Relaxed structures from a DFT study of Y substituting for Hf at the (-111) twin boundary in monoclinic HfO2

They can include metastable forms and reference structures, such as a clean host or a free molecule. Learned potentials proposed many of the starting structures, and made any amorphous part.

A periodic cell (Hf119O240Y, charge -1), relaxed in r2SCAN:
360
Lattice="10.2331 -6.5272 0 9.9524 6.5272 0 3.0351 1.2752 31.4417" pbc="T T T"
O 1.641 0.696 0.028
O 8.365 0.698 0.024
O 15.099 0.695 0.024
O 10.009 -2.744 0.252
O 6.505 3.785 0.253
O 13.235 3.782 0.252
O 12.988 -0.587 0.448
O 9.486 5.939 0.446
Hf 9.941 -4.953 0.517
O 6.259 -0.588 0.451
Hf 6.43 1.575 0.52
Hf 13.164 1.572 0.515
Hf 8.269 -1.392 0.728
Hf 14.998 -1.392 0.731
Hf 11.496 5.134 0.728
Hf 5.057 -2.083 1.13
Hf 11.783 -2.079 1.13
Hf 8.282 4.448 1.131
O 6.981 -2.954 1.218
O 13.706 -2.948 1.218
Hf 9.981 1.534 1.237
Hf 16.714 1.531 1.24
O 10.204 3.576 1.216
Hf 3.255 1.535 1.252
O 3.473 -0.63 1.564
O 10.193 -0.623 1.556
O 16.934 -0.627 1.563
O 11.511 -4.099 1.813
O 8.004 2.428 1.812
O 14.734 2.423 1.814
O 8.724 -4.926 2.13
O 5.217 1.617 2.139
O 11.947 1.613 2.13
O 7.992 -0.937 2.774
O 14.732 -0.92 2.771
O 11.22 5.58 2.773
O 5.221 -1.779 3.16
O 11.929 -1.753 3.154
O 8.447 4.752 3.163
O 3.016 1.303 3.411
O 9.752 1.323 3.395
O 16.486 1.328 3.405
Hf 3.208 -0.862 3.699
Hf 9.932 -0.861 3.692
Hf 16.665 -0.862 3.699
O 9.76 -2.902 3.762
O 6.278 3.624 3.803
O 13.005 3.619 3.802
Hf 11.723 -3.805 3.977
Hf 8.219 2.705 3.971
Hf 14.948 2.707 3.971
Hf 8.487 -4.459 4.137
Hf 11.709 2.063 4.135
Hf 4.972 2.073 4.154
O 10.43 -5.355 4.297
O 6.938 1.173 4.289
O 13.655 1.182 4.297
Hf 6.739 -0.852 4.393
Hf 13.467 -0.857 4.393
Hf 9.967 5.673 4.392
O 13.698 -3.025 4.595
O 6.968 -3.043 4.7
O 10.197 3.472 4.697
O 4.758 0.025 4.894
O 11.467 0.046 4.899
O 18.207 0.041 4.899
O 8.667 -0.756 5.289
O 15.404 -0.758 5.286
O 11.886 5.73 5.283
O 11.415 -3.339 5.918
O 8.026 3.167 5.956
O 14.745 3.156 5.963
O 8.702 -4.181 6.321
O 5.296 2.308 6.304
O 11.948 2.344 6.324
O 6.499 -1.08 6.54
O 13.246 -0.971 6.524
O 9.721 5.445 6.535
Hf 9.96 3.261 6.848
Hf 6.735 -3.266 6.852
Y 13.474 -3.249 6.883
O 3.053 1.111 6.922
O 9.763 1.229 6.966
O 16.501 1.228 6.973
Hf 4.978 0.32 7.101
Hf 11.717 0.342 7.105
Hf 18.453 0.333 7.096
Hf 1.753 -0.344 7.295
Hf 8.472 -0.327 7.295
Hf 15.214 -0.318 7.297
O 10.417 -1.207 7.441
O 17.179 -1.215 7.39
Hf 10.216 -3.252 7.543
O 3.703 -1.258 7.461
Hf 6.731 3.271 7.544
Hf 13.454 3.254 7.554
O 10.456 -5.459 7.853
O 6.973 1.068 7.873
O 13.698 1.092 7.886
O 8.237 -2.34 8.072
O 15.073 -2.28 8.124
O 11.463 4.162 8.08
O 15.401 3.349 8.445
O 8.671 3.364 8.438
O 12.052 -3.206 8.516
O 18.24 0.744 9.112
O 4.787 0.768 9.108
O 11.519 0.757 9.116
O 1.975 -0.04 9.498
O 8.708 -0.043 9.503
O 15.438 -0.019 9.513
O 9.919 -3.502 9.746
O 6.5 3.033 9.711
O 13.213 3.047 9.71
Hf 13.447 0.849 10.012
Hf 6.717 0.854 10.003
Hf 20.168 0.863 9.998
O 6.517 -1.178 10.087
O 13.256 -1.183 10.085
O 9.75 5.348 10.09
Hf 8.467 -2.07 10.264
Hf 15.212 -2.066 10.253
Hf 11.697 4.463 10.256
Hf 11.943 -2.709 10.441
Hf 8.461 3.817 10.427
Hf 15.179 3.819 10.427
O 13.911 -3.62 10.59
O 10.406 2.902 10.595
O 17.12 2.904 10.604
Hf 3.517 0.868 10.698
Hf 10.249 0.86 10.703
Hf 16.977 0.864 10.703
O 10.425 -1.321 11.003
O 17.157 -1.327 10.995
O 13.649 5.208 10.995
O 11.738 -4.753 11.243
O 8.239 1.769 11.239
O 14.955 1.777 11.247
O 5.454 0.939 11.621
O 12.183 0.936 11.628
O 18.913 0.927 11.625
O 8.228 -1.61 12.27
O 14.957 -1.603 12.272
O 11.453 4.915 12.265
O 12.172 -2.425 12.607
O 8.672 4.1 12.583
O 15.397 4.106 12.585
O 3.251 0.629 12.833
O 9.98 0.627 12.838
O 16.707 0.628 12.836
O 9.972 -3.576 13.18
Hf 10.194 -1.532 13.166
Hf 16.92 -1.532 13.159
O 6.471 2.952 13.179
O 13.198 2.954 13.184
Hf 13.418 4.997 13.157
Hf 11.898 -4.446 13.275
Hf 8.394 2.081 13.269
Hf 15.12 2.084 13.272
Hf 5.18 1.394 13.669
Hf 11.908 1.395 13.674
Hf 18.637 1.392 13.669
Hf 7.013 -1.573 13.885
Hf 13.745 -1.571 13.887
O 7.19 0.589 13.949
Hf 10.239 4.954 13.883
O 13.919 0.591 13.956
O 20.646 0.588 13.953
O 13.677 -3.786 14.149
O 10.168 2.744 14.148
O 16.897 2.745 14.146
O 5.08 -0.694 14.374
O 11.809 -0.689 14.379
O 18.538 -0.697 14.373
O 8.924 -1.32 14.737
O 15.656 -1.323 14.737
O 12.148 5.208 14.732
O 5.333 2.234 15.538
O 12.058 2.237 15.54
O 18.787 2.234 15.537
O 11.59 -3.282 15.764
O 8.086 3.247 15.77
O 14.814 3.246 15.768
O 6.96 -1.932 16.08
O 13.689 -1.931 16.081
O 10.185 4.596 16.079
O 3.536 0.365 16.211
O 10.264 0.366 16.214
O 16.994 0.365 16.211
Hf 13.618 -4.088 16.357
Hf 10.112 2.441 16.359
Hf 16.841 2.439 16.357
Hf 5.006 -1.127 16.524
Hf 11.735 -1.125 16.525
Hf 18.463 -1.127 16.523
Hf 8.433 -0.537 16.733
Hf 15.163 -0.537 16.732
Hf 11.657 5.99 16.731
O 6.443 0.325 16.94
O 13.171 0.326 16.941
O 19.9 0.325 16.939
Hf 10.153 -4.133 17.017
Hf 6.649 2.394 17.019
Hf 13.377 2.394 17.019
O 9.875 -1.949 17.322
O 16.603 -1.948 17.323
O 13.098 4.579 17.322
O 12.068 -5.024 17.56
O 8.562 1.503 17.563
O 15.292 1.503 17.561
O 4.613 2.539 17.958
O 11.34 2.541 17.96
O 18.07 2.54 17.958
O 12.076 -1.699 18.502
O 8.572 4.828 18.501
O 15.3 4.828 18.501
O 8.144 -0.847 18.88
O 14.873 -0.846 18.88
O 11.368 5.681 18.879
O 10.342 -3.929 19.181
O 6.837 2.599 19.183
O 13.566 2.599 19.182
Hf 10.117 -1.742 19.451
Hf 16.846 -1.741 19.451
O 3.596 0.306 19.509
O 10.324 0.306 19.509
O 17.053 0.306 19.509
Hf 13.341 4.786 19.451
Hf 11.858 -5.343 19.695
Hf 8.353 1.184 19.696
Hf 15.082 1.184 19.695
Hf 4.863 1.866 19.889
Hf 11.592 1.866 19.889
Hf 18.32 1.866 19.888
O 13.136 -3.797 20.098
Hf 6.622 -1.759 20.106
Hf 13.351 -1.759 20.106
O 9.631 2.73 20.1
O 16.36 2.731 20.098
Hf 9.846 4.768 20.105
O 6.385 0.424 20.425
O 13.113 0.425 20.425
O 19.842 0.424 20.425
O 8.603 -2.642 20.66
O 15.331 -2.642 20.66
O 11.826 3.886 20.66
O 11.413 -1.814 21.019
O 18.141 -1.813 21.019
O 14.636 4.714 21.018
O 8.571 0.695 21.682
O 15.3 0.695 21.682
O 11.795 7.223 21.681
O 4.641 1.558 22.058
O 11.369 1.558 22.058
O 18.098 1.558 22.058
O 6.86 -1.546 22.271
O 13.589 -1.546 22.271
O 10.084 4.982 22.271
Hf 6.625 0.642 22.574
Hf 13.354 0.642 22.574
Hf 20.082 0.642 22.574
O 10.325 -3.843 22.652
O 6.82 2.684 22.652
O 13.548 2.684 22.652
Hf 8.368 -2.951 22.839
Hf 15.097 -2.951 22.839
Hf 11.592 3.576 22.839
Hf 11.622 -2.3 23.005
Hf 8.117 4.227 23.004
Hf 14.846 4.227 23.004
O 9.665 -1.408 23.189
O 16.394 -1.408 23.189
O 12.889 5.119 23.189
Hf 3.132 0.634 23.269
Hf 9.86 0.634 23.269
Hf 16.589 0.634 23.269
O 13.13 -3.706 23.571
O 9.625 2.821 23.571
O 16.353 2.821 23.571
O 5.116 -0.282 23.783
O 11.845 -0.282 23.783
O 18.573 -0.282 23.783
O 7.914 0.581 24.16
O 14.643 0.581 24.16
O 21.371 0.581 24.16
O 15.306 -3.438 24.824
O 11.801 3.089 24.823
O 18.53 3.089 24.823
O 11.387 -2.609 25.182
O 7.882 3.918 25.182
O 14.611 3.918 25.181
O 3.372 0.851 25.417
O 10.1 0.852 25.417
O 16.829 0.851 25.417
Hf 13.368 -3.493 25.738
O 6.854 -1.454 25.742
O 13.583 -1.455 25.743
Hf 9.863 3.035 25.738
Hf 16.591 3.035 25.737
O 10.078 5.073 25.743
Hf 11.622 -0.59 25.955
Hf 18.351 -0.59 25.955
Hf 14.846 5.937 25.954
Hf 8.132 0.093 26.148
Hf 14.861 0.092 26.148
Hf 11.356 6.619 26.148
O 6.161 0.969 26.332
O 12.89 0.97 26.332
O 19.618 0.97 26.332
Hf 9.873 -3.51 26.392
Hf 6.368 3.017 26.393
Hf 13.097 3.017 26.392
O 9.648 -1.323 26.66
O 16.376 -1.323 26.66
O 12.872 5.204 26.66
O 11.846 -4.405 26.962
O 8.341 2.122 26.963
O 15.069 2.123 26.962
O 14.643 -3.553 27.341
O 11.137 2.975 27.34
O 17.866 2.975 27.34
O 11.873 -1.265 27.883
O 18.602 -1.265 27.883
O 15.097 5.262 27.883
O 7.921 -0.227 28.28
O 14.65 -0.226 28.28
O 11.146 6.301 28.28
O 10.116 -3.303 28.519
O 6.611 3.224 28.521
O 13.339 3.224 28.519
Hf 9.836 -1.118 28.823
Hf 16.565 -1.117 28.824
Hf 13.06 5.409 28.824
O 3.315 0.95 28.903
O 10.041 0.951 28.903
O 16.771 0.951 28.901
Hf 8.051 1.813 29.114
Hf 14.779 1.813 29.111
Hf 21.509 1.813 29.112
Hf 4.751 2.403 29.321
Hf 11.477 2.403 29.32
Hf 18.208 2.402 29.318
Hf 13.101 -1.164 29.485
Hf 9.596 5.363 29.485
Hf 16.326 5.362 29.484
O 6.22 0.909 29.633
O 12.948 0.91 29.631
O 19.678 0.91 29.63
O 13.03 -3.32 29.762
O 9.522 3.208 29.763
O 16.254 3.207 29.761
O 8.399 -1.97 30.072
O 15.127 -1.97 30.07
O 11.623 4.556 30.071
O 11.154 -0.959 30.303
O 17.883 -0.959 30.303
O 14.38 5.566 30.303
O 7.558 2.598 31.113
O 14.289 2.598 31.105
O 21.018 2.597 31.106

A periodic cell (Hf119O240Y, charge -1), relaxed in r2SCAN:
360
Lattice="10.2331 -6.5272 0 9.9524 6.5272 0 3.0351 1.2752 31.4417" pbc="T T T"
O 1.642 0.697 0.027
O 8.371 0.689 0.021
O 15.1 0.694 0.026
O 10.012 -2.744 0.252
O 6.502 3.787 0.251
O 13.235 3.782 0.254
O 6.261 -0.59 0.444
O 9.486 5.939 0.448
Hf 9.941 -4.954 0.517
O 12.99 -0.588 0.452
Hf 6.435 1.571 0.513
Hf 13.166 1.573 0.515
Hf 8.271 -1.394 0.726
Hf 15 -1.394 0.731
Hf 11.495 5.135 0.731
Hf 5.06 -2.084 1.128
Hf 11.786 -2.081 1.131
Hf 8.282 4.446 1.125
O 6.982 -2.954 1.217
O 13.709 -2.952 1.222
Hf 3.26 1.532 1.241
Hf 9.986 1.532 1.235
Hf 16.715 1.53 1.243
O 10.208 3.576 1.22
O 3.473 -0.628 1.564
O 10.2 -0.627 1.562
O 16.929 -0.629 1.567
O 11.508 -4.1 1.817
O 8.008 2.425 1.793
O 14.736 2.422 1.815
O 8.726 -4.915 2.135
O 5.222 1.603 2.128
O 11.952 1.61 2.131
O 7.997 -0.936 2.773
O 14.726 -0.939 2.779
O 11.219 5.6 2.775
O 5.225 -1.777 3.154
O 11.941 -1.769 3.161
O 8.442 4.753 3.157
O 3.023 1.327 3.405
O 9.755 1.321 3.397
O 16.483 1.32 3.405
Hf 3.203 -0.864 3.697
Hf 9.931 -0.86 3.697
Hf 16.662 -0.868 3.702
O 9.774 -2.902 3.805
O 6.269 3.621 3.81
O 13.013 3.623 3.796
Hf 11.719 -3.817 3.973
Hf 8.237 2.709 3.959
Hf 14.953 2.709 3.973
Hf 8.483 -4.463 4.144
Hf 4.968 2.066 4.147
Hf 11.713 2.07 4.136
O 10.43 -5.348 4.31
O 6.924 1.183 4.315
O 13.663 1.179 4.314
Hf 13.462 -0.854 4.397
Hf 6.733 -0.849 4.389
Hf 9.965 5.664 4.402
O 6.967 -3.047 4.691
O 13.68 -3.033 4.689
O 10.261 3.502 4.654
O 4.742 0.019 4.888
O 11.472 0.043 4.897
O 18.205 0.04 4.902
O 8.661 -0.757 5.284
O 15.393 -0.768 5.292
O 11.892 5.784 5.288
O 8.128 3.206 5.884
O 11.509 -3.363 5.962
O 14.732 3.179 5.955
O 8.717 -4.162 6.32
O 5.107 2.281 6.277
O 11.943 2.34 6.329
O 6.482 -1.092 6.514
O 13.207 -1.068 6.527
O 9.724 5.46 6.547
Hf 6.726 -3.254 6.846
Hf 13.449 -3.271 6.856
O 16.476 1.258 6.939
Hf 9.963 3.252 6.857
O 3.001 1.215 7.01
O 9.763 1.207 6.959
Hf 4.966 0.318 7.103
Hf 11.708 0.327 7.105
Hf 18.427 0.344 7.105
Hf 1.727 -0.333 7.304
Hf 8.463 -0.342 7.295
Hf 15.202 -0.32 7.299
O 3.679 -1.228 7.427
O 10.417 -1.229 7.434
O 17.127 -1.111 7.478
Y 6.706 3.249 7.517
Hf 13.445 3.266 7.549
Hf 10.219 -3.261 7.552
O 10.459 -5.445 7.865
O 6.934 0.971 7.877
O 13.681 1.08 7.86
O 8.232 -2.344 8.076
O 14.884 -2.308 8.096
O 11.477 4.181 8.079
O 12.154 -3.166 8.444
O 15.387 3.371 8.438
O 8.765 3.339 8.482
O 4.776 0.758 9.114
O 11.513 0.756 9.111
O 18.246 0.797 9.117
O 1.973 -0.04 9.502
O 8.713 -0.046 9.502
O 15.422 -0.025 9.506
O 9.983 -3.472 9.703
O 13.211 3.044 9.7
O 6.482 3.025 9.805
Hf 6.713 0.857 10.007
Hf 13.441 0.852 10.007
Hf 20.165 0.855 10.008
O 6.524 -1.182 10.104
O 13.242 -1.173 10.111
O 9.75 5.356 10.103
Hf 15.208 -2.073 10.246
Hf 8.471 -2.063 10.265
Hf 11.693 4.459 10.263
Hf 11.961 -2.705 10.429
Hf 8.457 3.805 10.423
Hf 15.184 3.82 10.429
O 13.902 -3.624 10.597
O 10.42 2.902 10.639
O 17.127 2.908 10.599
Hf 3.514 0.862 10.701
Hf 10.248 0.861 10.708
Hf 16.972 0.863 10.701
O 10.428 -1.323 11.005
O 17.164 -1.303 10.989
O 13.647 5.2 10.996
O 11.733 -4.752 11.237
O 8.251 1.754 11.246
O 14.959 1.779 11.24
O 5.448 0.92 11.629
O 12.188 0.938 11.626
O 18.912 0.947 11.627
O 8.233 -1.612 12.271
O 14.963 -1.617 12.262
O 11.456 4.926 12.27
O 12.176 -2.428 12.588
O 8.669 4.099 12.588
O 15.399 4.104 12.586
O 3.246 0.628 12.837
O 9.987 0.623 12.845
O 16.706 0.631 12.836
Hf 16.925 -1.534 13.148
O 9.976 -3.576 13.185
Hf 10.199 -1.534 13.164
O 6.474 2.948 13.182
O 13.199 2.954 13.182
Hf 13.418 4.997 13.16
Hf 11.898 -4.448 13.269
Hf 8.397 2.079 13.27
Hf 15.123 2.083 13.27
Hf 5.182 1.392 13.669
Hf 11.911 1.392 13.672
Hf 18.637 1.393 13.672
Hf 7.016 -1.572 13.885
Hf 13.75 -1.575 13.88
O 13.921 0.588 13.95
Hf 10.239 4.953 13.883
O 7.192 0.587 13.953
O 20.647 0.589 13.954
O 13.675 -3.785 14.147
O 10.171 2.744 14.149
O 16.897 2.745 14.149
O 5.081 -0.695 14.376
O 11.815 -0.697 14.376
O 18.538 -0.695 14.372
O 8.926 -1.322 14.737
O 15.657 -1.323 14.729
O 12.149 5.205 14.736
O 5.332 2.234 15.538
O 12.06 2.235 15.539
O 18.788 2.237 15.539
O 11.592 -3.28 15.771
O 8.088 3.246 15.771
O 14.816 3.246 15.77
O 6.961 -1.931 16.08
O 13.693 -1.932 16.078
O 10.185 4.596 16.08
O 3.537 0.365 16.212
O 10.267 0.365 16.211
O 16.994 0.366 16.209
Hf 13.619 -4.088 16.357
Hf 10.114 2.439 16.357
Hf 16.841 2.44 16.358
Hf 5.007 -1.126 16.523
Hf 11.737 -1.128 16.522
Hf 18.463 -1.127 16.521
Hf 8.436 -0.538 16.731
Hf 15.164 -0.538 16.728
Hf 11.658 5.989 16.73
O 6.444 0.325 16.941
O 13.174 0.325 16.939
O 19.9 0.325 16.939
Hf 10.154 -4.134 17.018
Hf 6.65 2.393 17.018
Hf 13.379 2.393 17.018
O 9.876 -1.948 17.323
O 16.604 -1.948 17.321
O 13.099 4.579 17.323
O 12.069 -5.025 17.561
O 8.565 1.501 17.561
O 15.294 1.502 17.561
O 4.613 2.54 17.959
O 11.342 2.54 17.959
O 18.07 2.541 17.959
O 12.078 -1.699 18.501
O 8.572 4.828 18.501
O 15.301 4.827 18.502
O 8.145 -0.847 18.88
O 14.874 -0.847 18.879
O 11.369 5.68 18.879
O 10.343 -3.929 19.182
O 6.838 2.598 19.181
O 13.567 2.598 19.182
Hf 10.118 -1.742 19.45
Hf 16.846 -1.741 19.449
Hf 13.342 4.785 19.45
O 3.597 0.306 19.509
O 10.325 0.306 19.51
O 17.054 0.306 19.509
Hf 11.859 -5.344 19.694
Hf 8.354 1.183 19.694
Hf 15.083 1.183 19.694
Hf 4.864 1.865 19.887
Hf 11.593 1.865 19.887
Hf 18.321 1.866 19.887
O 13.137 -3.797 20.099
Hf 6.623 -1.759 20.105
Hf 13.352 -1.759 20.104
O 9.632 2.73 20.099
O 16.36 2.73 20.099
Hf 9.847 4.768 20.104
O 6.386 0.424 20.425
O 13.115 0.424 20.425
O 19.843 0.424 20.425
O 8.604 -2.642 20.661
O 15.333 -2.642 20.66
O 11.828 3.885 20.66
O 11.414 -1.814 21.019
O 18.142 -1.813 21.018
O 14.638 4.714 21.019
O 8.572 0.695 21.682
O 15.301 0.695 21.682
O 11.796 7.222 21.682
O 4.642 1.558 22.058
O 11.37 1.557 22.058
O 18.099 1.558 22.059
O 6.862 -1.546 22.271
O 13.59 -1.546 22.271
O 10.085 4.981 22.271
Hf 6.626 0.642 22.573
Hf 13.355 0.642 22.573
Hf 20.083 0.641 22.573
O 10.326 -3.844 22.653
O 6.821 2.684 22.652
O 13.55 2.684 22.652
Hf 8.369 -2.952 22.837
Hf 15.098 -2.952 22.837
Hf 11.593 3.576 22.837
Hf 11.623 -2.301 23.003
Hf 8.118 4.227 23.003
Hf 14.847 4.227 23.003
O 9.667 -1.409 23.19
O 16.395 -1.409 23.19
O 12.89 5.118 23.19
Hf 3.133 0.633 23.268
Hf 9.861 0.633 23.268
Hf 16.59 0.633 23.268
O 13.131 -3.706 23.571
O 9.626 2.821 23.57
O 16.355 2.821 23.571
O 5.117 -0.283 23.784
O 11.846 -0.283 23.783
O 18.574 -0.283 23.784
O 7.915 0.58 24.16
O 14.644 0.581 24.16
O 21.372 0.58 24.16
O 15.306 -3.439 24.823
O 11.802 3.089 24.823
O 18.531 3.089 24.823
O 11.388 -2.61 25.182
O 7.884 3.917 25.182
O 14.612 3.917 25.182
O 3.373 0.851 25.417
O 10.102 0.851 25.417
O 16.83 0.851 25.417
Hf 13.369 -3.493 25.736
O 6.855 -1.455 25.744
O 13.584 -1.455 25.742
Hf 9.864 3.034 25.736
Hf 16.593 3.034 25.736
O 10.079 5.072 25.744
Hf 11.623 -0.59 25.953
Hf 18.352 -0.59 25.953
Hf 14.847 5.937 25.954
Hf 8.133 0.092 26.147
Hf 14.862 0.092 26.146
Hf 11.357 6.619 26.147
O 6.162 0.969 26.333
O 12.891 0.969 26.332
O 19.619 0.969 26.333
Hf 9.874 -3.511 26.391
Hf 6.369 3.017 26.391
Hf 13.097 3.017 26.391
O 9.649 -1.323 26.66
O 16.378 -1.323 26.659
O 12.873 5.204 26.661
O 11.847 -4.406 26.963
O 8.342 2.122 26.962
O 15.071 2.122 26.962
O 14.643 -3.552 27.341
O 11.138 2.975 27.34
O 17.867 2.974 27.341
O 11.875 -1.266 27.882
O 18.602 -1.264 27.884
O 15.098 5.263 27.884
O 7.923 -0.227 28.281
O 14.652 -0.228 28.279
O 11.147 6.299 28.282
O 10.117 -3.303 28.52
O 6.612 3.224 28.519
O 13.34 3.225 28.52
Hf 9.838 -1.119 28.823
Hf 16.566 -1.118 28.823
Hf 13.062 5.409 28.825
O 10.044 0.95 28.901
O 3.315 0.95 28.903
O 16.772 0.951 28.902
Hf 8.052 1.813 29.109
Hf 14.782 1.813 29.108
Hf 21.51 1.812 29.111
Hf 4.752 2.403 29.319
Hf 11.48 2.401 29.317
Hf 18.209 2.402 29.318
Hf 13.103 -1.165 29.483
Hf 9.597 5.363 29.485
Hf 16.326 5.363 29.485
O 6.221 0.91 29.63
O 12.951 0.909 29.628
O 19.678 0.91 29.63
O 13.03 -3.32 29.763
O 9.526 3.207 29.761
O 16.255 3.207 29.762
O 8.401 -1.971 30.074
O 15.129 -1.971 30.072
O 11.625 4.558 30.078
O 11.157 -0.961 30.302
O 17.882 -0.958 30.304
O 14.381 5.569 30.305
O 7.559 2.598 31.104
O 14.291 2.596 31.105
O 21.019 2.595 31.11
